Compound & System & Functional & Remark & Forward barrier from the local minimum just before the transition state [eV] & Reverse barrier from the local minimum just after the transition state [eV] \\
\hline
the reaction cyclo[CH(SiI3)CHCHCHCH]* → cyclo[CH(SiI2)CHCHCHCH]* + I* on CsCl-type RuSi(110) & - & non-spin-polarized r2SCAN+rVV10//rev-vdW-DF2 & the same calculation in rev-vdW-DF2 missed its lab check; these minima needn't be the lowest & 0.084 & 0.255 \\
reaction H2* + I* → HI* + H* on Al3Ta(110) & - & non-spin-polarized r2SCAN+rVV10//rev-vdW-DF2 & the same calculation in rev-vdW-DF2 missed its lab check; these minima needn't be the lowest & 1.610 & 0.001 \\
surface reaction CH2C(C)C_ads → CH2CC_ads + C_ads over Ru(0001) & - & non-spin-polarized r2SCAN+rVV10//rev-vdW-DF2 in VASP & the same calculation in rev-vdW-DF2 missed its lab check; these minima needn't be the lowest & 0.558 & 0.476 \\
dissociation of adsorbed AlF2 into adsorbed AlF and F on Mo(321) & - & non-spin-polarized r2SCAN+rVV10//rev-vdW-DF2 & the same calculation in rev-vdW-DF2 missed its lab check; these minima needn't be the lowest & 0.047 & 0.076 \\
the reaction CH3NH2* → CH3* + NH2* on CoAl(110) & - & non-spin-polarized r2SCAN+rVV10//rev-vdW-DF2 & the same calculation in rev-vdW-DF2 missed its lab check; these minima needn't be the lowest & 2.182 & 2.236 \\
reaction C2H2* → 2 CH* on TaSi2(10-12) & - & non-spin-polarized r2SCAN+rVV10//rev-vdW-DF2 & the same calculation in rev-vdW-DF2 missed its lab check; these minima needn't be the lowest & 0.716 & 1.139 \\
reaction Ta(N(CH3)2)(NH)* → Ta(NH)* + N(CH3)2* on ε-TaN(10-11) & - & non-spin-polarized r2SCAN+rVV10//rev-vdW-DF2 & the same calculation in rev-vdW-DF2 missed its lab check; these minima needn't be the lowest & 0.807 & 0.336 \\
Co(CH2CHCH2)* → Co(CH2CHCH)* + H* on the (111) surface of CoSi2 & - & non-spin-polarized r2SCAN+rVV10//rev-vdW-DF2 in VASP & the same calculation in rev-vdW-DF2 missed its lab check; these minima needn't be the lowest & 1.168 & 0.641 \\
surface reaction CH2C_ads → CH2_ads + C_ads over Cu(111) & - & non-spin-polarized r2SCAN+rVV10//rev-vdW-DF2 & the same calculation in rev-vdW-DF2 missed its lab check; these minima needn't be the lowest & 2.496 & 0.306 \\
decomposition of an adsorbed C6 chain to adsorbed CCCC and adsorbed C2 on the (211) surface of iridium & chain-C6: a chain of bare carbon atoms & non-spin-polarized r2SCAN+rVV10//rev-vdW-DF2 & the same calculation in rev-vdW-DF2 missed its lab check; these minima needn't be the lowest & 0.489 & 1.460 \\
reaction CO* → C* + O* on TiN(100) & - & non-spin-polarized r2SCAN+rVV10//rev-vdW-DF2 in VASP & the same calculation in rev-vdW-DF2 missed its lab check; these minima needn't be the lowest & 0.884 & 0.615 \\
reaction SiClI* → SiCl* + I* on MnP-type RhSi(011) & - & non-spin-polarized r2SCAN+rVV10//rev-vdW-DF2 in VASP & the same calculation in rev-vdW-DF2 missed its lab check; these minima needn't be the lowest & 0.358 & 0.396 \\